Simulation summary

Crystal	System	Theory	Remark	Result
the reaction Ta(CH3)3Cl2* → Ta(CH3)2Cl2* + CH3* on Al-terminated Al3Ta(110) precovered with 17.2 Al per nm²	1.4 nm² cell	rev-vdW-DF2	this method missed its lab check on clean surfaces' barriers; DFT didn't follow the whole path	energy barrier for the surface reaction from the adsorbed initial state 0.67 eV; E$_a$,app (from the gas-phase reactant) 0.18 eV
Langmuir–Hinshelwood step cyclo[CCHCH$_2$CHCHCHCHCH](a) + O(a) → cyclo[CCCH$_2$CHCHCHCHCH](a) + OH(a) over Rh(100)	-	optB88-vdW//rev-vdW-DF2	not checked against measurements	ΔE of reaction with adsorbates at infinite separation -0.15 eV